{"formula": "Ba3Zr2O7", "sg": "I4/mmm", "xc": "r²SCAN, at 300 K with vibrations", "r2SCAN volume at room temperature including vibrational effects [Å^3/atom]": 16.26}
{"formula": "wurtzite-stannite Ag₂HgGeS₄", "xc": "r²SCAN+rVV10", "shear modulus [GPa]": 14, "E-modulus [GPa]": 39}
{"formula": "MgZn₃Te₄", "sg": "I4̄2m", "xc": "Boltzmann equation in r²SCAN", "off-diagonal fraction κOD/κL at room temperature (BTE, r2SCAN) [%]": 0.86, "ratio of maximum to minimum directional lattice thermal conductivity at room temperature from the Boltzmann transport equation with the r2SCAN functional": 1.06, "lattice contribution to the thermal conductivity along the least conducting axis at room temperature, calculated by solving the BTE with the r²SCAN functional [W/m·K]": 11.96, "mean relative phonon linewidth at room temperature (BTE, r2SCAN) [%]": 0.99, "avg. lattice thermal conductivity (LTC) at room temperature with the r2SCAN meta-GGA [W/m·K]": 12.5}
{"formula": "Ca₂GdRuO₆", "sg": "P2₁/c", "xc": "r2SCAN", "net magnetic moment μ [μB/atom]": 0.00}
{"formula": "K₂Zr₂O₅", "sg": "Pnna", "xc": "r²SCAN+rVV10", "computed smallest valence-to-conduction band separation at the same k-point [eV]": 4.54}
{"formula": "TaW₇", "sg": "P4/mmm", "xc": "the Boltzmann equation for a metal (on r²SCAN's electron-phonon coupling, with PBEsol's spin-orbit correction)", "300 K mean free path of conduction electrons [nm]": 25.6, "resistivity due to phonon scattering at room temperature, calculated with the r2SCAN functional and any correction for spin-orbit interaction [μΩ-cm]": 5.98, "r2SCAN resistivity of a square wire of width 8 nm at room temperature, including any spin-orbit correction [μΩ-cm]": 23.0, "τ_Drude (300 K, r2SCAN, SOC-corrected where applicable) [fs]": 24.0, "maximum-to-minimum directional resistivity ratio from r2SCAN with any spin-orbit coupling correction": 1.02, "lowest principal value of ρe-ph at room temperature from r2SCAN with any correction for spin-orbit interaction [μΩ-cm]": 5.94}
{"formula": "ZnSc₆S₄", "sg": "Cmcm", "xc": "r2SCAN", "heat of formation [eV per atom]": -1.63}
{"formula": "Li2CdSnS4", "sg": "Pmn21", "xc": "DD-RSH-CAM with spin-orbit coupling", "computed energy band gap [eV]": 3.86, "experimental value": "band gap = 3.26 eV (orthorhombic)"}
{"formula": "Sc₆O₅", "sg": "C2/m", "xc": "Meep, on r²SCAN", "WGP ER (λ = 193 nm) [dB]": 6.3, "transmission of the wire grid at 193 nm [%]": 48}
{"formula": "Y₃P₂Se", "sg": "P3̄m1", "xc": "r2SCAN", "shear modulus [GPa]": 60, "E-modulus [GPa]": 146}
{"formula": "CaSiAs₂", "sg": "I4̄2d", "xc": "HSE06", "heat of formation [eV per atom]": -0.64}
{"formula": "SrPd₅(213̄0)", "sg": "P6/mmm", "xc": "r²SCAN+rVV10", "specific surface energy [J/m2]": 1.65}